First-principles data

Task: estimate the HSE06 result for a pair made of B-site C and the B vacancy in h-boron nitride in No. 194 (at the measured lattice, charge 0, spin 1, about Cs symmetry, nucleus: N with 2 B at 1.40 Å, with the most spin) (remark: not fully relaxed).
Answer: isotropic hyperfine parameter A<sub>iso</sub> of ¹⁴N 44.1 MHz, nitrogen-14 anisotropic hyperfine parameter (A∥ − a)/2 19.6 MHz, ¹⁴N NQCC 4.06 MHz, electric field gradient asymmetry parameter 0.21, net unpaired spin inside the atomic Voronoi polyhedron 0.798 electrons and s-orbital spin population in the atom's PAW sphere 0.041 electrons

Q: What does r2SCAN give for one nitrogen atom introduced into the amorphous Mo<sub>2</sub>C structure (one simulation box, energy maximum along the lowest-barrier percolating route, surrounded by Mo at 1.87, 1.98 and 2.05 Å, before zero-point correction) (remark: not checked against measurements; a saddle's energy may be too low, if the glass itself settled; a most stable site has a host atom moved to another place, and a lower one may have been missed; for H in metallic glasses such barriers are mostly above the measured ones; a learned potential made the glass)?
A: The activation energy for diffusion is 2.42 eV.

Task: estimate the PBEsol at r2SCAN's lattice result for a pair made of Ga-site B and Ga-site Ca in wurtzite gallium nitride in No. 186 (Cs geometry, charge q = 0).
Answer: defect bond length d_B-N (shortest) 1.455 angstrom

Task: estimate the r2SCAN result for Ni at the coincidence interface of Mo(110) with Ti(0001) (one solute atom per 1.05 nm², matched at 15:14 surface cells, rotated by 0.4°, Ti strained by 1.4% and -0.6%) (remark: this method missed its lab check; an idealized interface, with no sites tried inside the Ti; the partner has distorted; may depend strongly on the coverage; the host has moments that may be an artifact).
Answer: Rice-Wang change in work of separation per solute atom, solute on the Ti fracture surface (negative if embrittling) 1.29 eV and work of separation with solute minus that without, per area (solute on the Ti side of the fracture) 0.20 J m⁻²

Q: What does PBEsol give for an isolated Ag adatom on W(110) under 1.5% biaxial compressive strain (remark: the same calculation in r2SCAN+rVV10 missed its lab check on metal adatoms)?
A: The E<sub>ads</sub> (vs. isolated atom, negative = bound) is -3.092 eV.

Q: What does HSE06 on r2SCAN geometries give for fluorine interstitial at the Lomer edge dislocation in germanium (Ge) in No. 227 (Burgers vector 1/2⟨110⟩, line along ⟨110⟩, glide plane (001), core structure: 5/7 ring, one defect per 16.1 Å of line) (remark: the same calculation in r2SCAN missed its lab check in Si; an electronic state is unsure; the crystal between the cell's cores is strongly sheared)?
A: The segregation energy to the dislocation with E<sub>F</sub> at VBM + 0.05 eV, sign chosen so that positive means attraction is 1.15 eV and the segregation energy to the dislocation with E<sub>F</sub> at VBM + 0.14 eV, sign chosen so that positive means attraction is 1.15 eV.

Task: estimate the rev-vdW-DF2 result for OC(O)CHCO(ads) → CHC(O)O(ads) + CO(ads) on Rh(100).
Answer: carbon–carbon distance in the transition structure (bond being broken) 1.72 angstrom, modulus of the imaginary harmonic frequency of the transition structure on a rigid slab 327 cm-1, Q<sub>ads</sub>^TS (Bader, net) -0.81 e and zero-point energy contribution to the forward activation barrier -0.06 eV

Q: What does r2SCAN give for a-Ga-Zn-O (Ga:Zn = 1:1) containing an O_i defect (remark: a learned potential made the glass; not checked against measurements; a lower hop is often missed)?
A: The standard deviation over sites of the lowest single-hop barrier (charge -2, the spare oxide ion moves on) is 0.35 eV.

Task: estimate the r2SCAN on r2SCAN+rVV10 geometries result for a surface Zr atom (bonded to 6 O, and to O of the adsorbate; 1.1 Å below the adsorbate-free surface's top heavy atom) beside the adsorbed product of the step O-Hf(NEtMe)3* + H2O → O-Hf(NEtMe)2(OH)* + HNEtMe (earlier: Hf(NEtMe)4 binds at O-H and loses NEtMe as HNEtMe) on hydroxylated monoclinic ZrO2(001), with 7.5 bridging OH per nm² (coverage 0.93 per nm²) (remark: the product may have lower forms).
Answer: Bader effective charge of zirconium in the ground state 2.66 e and Q<sub>Bader</sub> of Zr (final state, incl. core-hole charge) 2.72 e

Task: estimate the r2SCAN ΔSCF on r2SCAN+rVV10 geometries result for an N atom (in CH5InN; bonded to 2 H and In; accepting an H bond from O) of the adsorbed product of the step O-InMe2* + NH3 → O-InMe(NH2)* + CH4 (earlier: InMe3 binds at O-H and loses Me as CH4) on α-cristobalite SiO<sub>2</sub>(101) surface with 4.9 single silanol groups per nm² (coverage 0.61 × 10¹⁴ cm⁻²) (remark: its lab check passed, but had no case like this; the product may have lower forms).
Answer: E<sub>B</sub>(N 1s) (adsorbate-free surface E<sub>vac</sub> = 0, calibrated to one experimental line) 404.34 eV

Q: What does r2SCAN give for an O atom (bonded to 3 In at 2.02 to 2.09 Å) in amorphous In-Ga-O with In:Ga = 3:1 (pristine structure from quench run 7) (remark: such values missed their lab check; a learned potential made the glass)?
A: The ¹⁷O quadrupolar coupling constant C_Q is 5.51 MHz and the quadrupolar asymmetry parameter η<sub>Q</sub> is 0.14.

Q: What does r2SCAN-D4/SMD//B3LYP-D4 with no outer waters and a literature proton hydration energy give for the acid dissociation [La(C<sub>2</sub>H<sub>7</sub>O<sub>7</sub>P<sub>2</sub>)(H<sub>2</sub>O)<sub>7</sub>]²⁺ ⇌ [La(C<sub>2</sub>H<sub>6</sub>O<sub>7</sub>P<sub>2</sub>)(H<sub>2</sub>O)<sub>6</sub>]⁺ + H<sub>2</sub>O + H⁺ in water (ligand, in any protonation state: 1-hydroxyethane-1,1-diphosphonate) (remark: the same calculation in ωB97M-V/SMD missed its lab check; the method's mean absolute error on like measurements is 4.0 log units)?
A: The acid ionization constant (pK_a) at 25 °C is -0.3.

Q: What does HSE06 give for a pair made of Hf-site Sc and Hf-site Ti in monoclinic hafnium oxide in No. 14 (charge 0, spin 1/2, about C1 symmetry, nucleus: O with 3 Hf at 2.03 to 2.16 Å, 2.85 Å from the atom with the most spin) (remark: a lower, rearranged state exists)?
A: The spin-up minus spin-down p occupation in the atom's PAW sphere is 0.032 electrons.

Q: What does HSE06 give for Bi-site Li in BiSbTe<sub>3</sub> in No. 10 (ordered alloy, chemical potentials referenced to the elemental phases) (remark: an unsure finite-size correction; not checked against measurements)?
A: The ΔH<sub>f</sub> (E<sub>F</sub> = E<sub>VBM</sub> + E<sub>g</sub>/2) is -1.21 eV, the preferred defect charge q with the electron chemical potential at mid-gap is -2 e and the formation energy at the VBM for charge state -2 is -0.57 eV.

Task: estimate the r2SCAN+rVV10//rev-vdW-DF2 result for CH<sub>3</sub>CHC* → CH<sub>2</sub>CHC* + H* on Si/Ti-terminated Ti<sub>5</sub>Si<sub>3</sub>(0001) (remark: the same calculation in rev-vdW-DF2 missed its lab check; run without spin, with rev-vdW-DF2's change with spin added; the program warned about an electronic state; the barrier may be too low, as DFT didn't follow the whole path).
Answer: E<sub>TS</sub> − E<sub>IS</sub>, with the adsorbed reactant as initial state 0.69 eV

Task: estimate the HSE06 on r2SCAN geometries result for C-doped AlP (F-43m, 6.25% of Al sites substituted, 1.5×10²¹ cm⁻³) (regularly spaced neutral dopants, constrained to the pristine r2SCAN cell, no SO coupling) (remark: not checked against measurements).
Answer: spin magnetic moment per dopant atom 0.99 μB, magnetic moment of the carbon atom 0.12 μB and local magnetic moment on the neighbors of C 0.17 μB

Q: What does HSE06 on r2SCAN geometries give for a Ga atom (bonded to 4 O; 2.77 Å from the defect) at interstitial H (charge -1; as H on metal; nearest metals In at 1.9 Å, In at 2.2 Å, Ga at 2.8 Å, Zn at 2.9 Å and In at 2.9 Å) in amorphous indium gallium zinc oxide with an atomic ratio of In:Ga:Zn = 3:1:1 (remark: such values missed their lab check; a learned potential made the glass; usually not the lowest form at this charge; the sign means little, as η is near 1)?
A: The ⁷¹Ga quadrupole coupling constant (C_Q) is -17.8 MHz.

Q: What does rev-vdW-DF2 give for the reaction cyclo[C(CHC)CCHCHCH]* → cyclo[C(CH)CCHCHCH]* + C* on Al-terminated Ni2Al3(10-11) (remark: not checked against measurements)?
A: The ΔE<sub>rxn</sub> (species adsorbed separately) is -0.11 eV.

Task: estimate the HSE06 (partly with r2SCAN force constants) + T-matrix and Boltzmann transport result for Sn-site Al in rutile tin dioxide in No. 136 (neutral charge state, 1 unpaired electron, defect concentration 1 × 10²⁰ cm⁻³) (remark: the same calculation in r2SCAN missed its lab check; leaves out scattering by the defect's spin or reorientation).
Answer: lattice thermal conductivity perpendicular to the c axis at room temperature 28.4 W m⁻¹ K⁻¹ and lattice thermal conductivity along the c axis at room temperature 42.7 W m⁻¹ K⁻¹

Task: estimate the HSE06 on r2SCAN geometries result for Si on As's site at the Al core of the 30° Shockley partial in AlAs in F-43m (Burgers vector 1/6⟨112⟩, line along ⟨110⟩, glide plane (111), core structure: glide set, with its core atoms paired along the line, one defect per 16.1 Å of line) (remark: the same calculation in r2SCAN missed its lab check in Si; includes the potential of a charged line, which depends on the cell).
Answer: segregation energy to the dislocation with E<sub>F</sub> at VBM + 0.86 eV, sign chosen so that positive means attraction 0.79 eV and segregation energy to the dislocation with E<sub>F</sub> at VBM + 1.83 eV, sign chosen so that positive means attraction 0.05 eV

Q: What does RPBE//rev-vdW-DF2 give for CO2 adsorbed on Ir(211) precovered with 5.5 O per nm² (1.09 nm² cell) (remark: the same calculation in rev-vdW-DF2 missed its lab check on clean surfaces)?
A: The E<sub>ads</sub> (negative if bound) is 0.13 eV.

Task: estimate the G0W0@ωB97X-D3(BJ)//ωB97X-D3(BJ) result for gaseous GeBr3I (name: tribromoiodogermane).
Answer: binding energy of occupied level 1, counted from the highest, with levels of like energy grouped 10.3 eV, binding energy of occupied level 2, counted from the highest, with levels of like energy grouped 11.0 eV, binding energy of occupied level 3, counted from the highest, with levels of like energy grouped 11.2 eV, binding energy of occupied level 4, counted from the highest, with levels of like energy grouped 11.7 eV, binding energy of occupied level 5, counted from the highest, with levels of like energy grouped 13.2 eV and binding energy of occupied level 6, counted from the highest, with levels of like energy grouped 13.5 eV

Task: estimate the rev-vdW-DF2 result for Mo(PhEt) adsorbed on Mo(321) precovered with 13.2 O per nm² (1.67 nm² cell, PhEt: ethylbenzene) (remark: the layer has a lower arrangement that the search missed).
Answer: shortest bond from adsorbate Mo to surface Mo 2.54 angstrom, longest intra-adsorbate C-C bond length 1.53 angstrom and longest intra-adsorbate Mo-C bond length 2.38 angstrom

Task: estimate the harmonic transition-state theory on RPBE//rev-vdW-DF2 result for the breakup of surface-bound SiHI<sub>2</sub> into an adsorbed SiI<sub>2</sub> fragment and one hydrogen adatom on the scandium/silicon-terminated (010) face of ScSi (c the shortest axis, b the longest) (remark: only an estimate, as no saddle converged; a reactant or product has no intact minimum; further bonds break past the saddle).
Answer: log10 of the forward rate constant in s⁻¹ at 200 °C 9.9, log10 of the forward rate constant in s⁻¹ at 300 °C 10.5 and log10 of the forward rate constant in s⁻¹ at 400 °C 11.0

Task: estimate the r2SCAN on r2SCAN+rVV10 geometries result for the reaction Si-O + H2 → Si-H + H-O of one molecule with one Si-O bond in glassy MgSiO<sub>3</sub> (local environment of one typical 1.73 Å bond: 4 O around the attacked Si, 2 Si and 1 Mg around the leaving O, whose remaining bonds make 94° and 158° with that bond) (remark: the same calculation in r2SCAN+rVV10 missed its lab check on reaction energies; a learned potential made the glass; other bonds change too; the search is unsure in glasses with a metal).
Answer: ΔE<sub>r</sub> with respect to the isolated gas molecule and the empty glass host (exothermic if < 0) 1.86 eV

Q: What does DD-RSH-CAM give for a Co interstitial in bixbyite scandium oxide (remark: a lower state may be missing; less sure for a partly filled d or f shell; the host's gap may be too wide; this method missed its lab check)?
A: The triple donor level (3+/2+) above E<sub>v</sub> is 1.18 eV, the triple donor level (3+/2+) below E<sub>c</sub> is 6.10 eV, the double donor level (2+/+) above E<sub>v</sub> is 4.59 eV and the double donor level (2+/+) below E<sub>c</sub> is 2.69 eV.

Q: What does vdW-DF2 give for N2 adsorbed on bare TiN(111), ending in Ti (coverage 1.08 per nm², intact) (remark: the program warned about an electronic state)?
A: The min. d(N–Ti), adsorbate N to surface Ti is 2.05 angstrom.

Q: What does ωB97M-V/C-PCM//B3LYP-D4 give for the aqueous cleavage of the Ta-N bond of TaO(OH)2-NHTaO(OH)2 (a cluster model of the oxidised surface of a nitride of Ta) by OH⁻ (3 further explicit waters, etchant at 1 mol/L, hydrolysis) (remark: this method missed its lab check; includes the metal's uptake of water; the metal may hold too few waters; forms with a further bridge, which can be much lower, were left out)?
A: The relative Gibbs energy of the pre-reactive complex (25 °C, separated reactants as zero) is -223.7 kJ mol⁻¹, the Gibbs free energy of activation for Ta–N bond cleavage at 25 °C relative to the separated reactants is -183.5 kJ mol⁻¹ and the G<sub>rel</sub> of the product complex (25 °C, reference: infinitely separated reactants) is -255.8 kJ mol⁻¹.

Q: What does PBEsol give for a single Nb adatom on monolayer WS<sub>2</sub> (remark: the same calculation in r2SCAN+rVV10 missed its lab check on metal adatoms; the adatom is metastable, as it's lower once it enters or rearranges the surface)?
A: The E<sub>ads</sub> (vs. isolated atom, negative = bound) is -2.681 eV.

Task: estimate the rev-vdW-DF2//r2SCAN+rVV10 result for the reaction H(surface) + 1/2 I2(g) → I(surface) + 1/2 H2(g) on H-terminated 4H-SiC(0001) (one H per top Si) with 9.2 H per nm² replaced by I (0.98 nm² supercell) (remark: r2SCAN+rVV10 missed its lab check on metals; a rebuilt layer, which a real surface needn't reach; on the hexagonally stacked one of this polytype's two terraces).
Answer: average reaction energy from zero to this coverage 0.14 eV

Q: What does DD-r2SCAN give for Al on Si's site next to Si on N's site in beta-Si3N4 in P63/m (on the N site with 3 Si neighbours at a mean 1.73 Å, net spin 1 μB at charge +3 and 0 μB at charge +2, in a metastable form at charge +3) (remark: it has rearranged away from the named sites; one charge is never the lowest (negative U); such values missed their lab check)?
A: The spectral width of the emission at T = 0 K (e⁻ capture, initial q = +3) is 0.64 eV.

Task: estimate the rev-vdW-DF2 result for an ordered monolayer of the amine C12H27N (R-NH2 → RNH2*, R = dodecyl) on bare Nb(110) (4.34 molecules per nm², 1 per cell).
Answer: number of gauche dihedrals in the tail chains 0 per cell, mean number of surface anchoring bonds 1 per molecule and molecule–substrate bond length d(N–Nb) 2.37 angstrom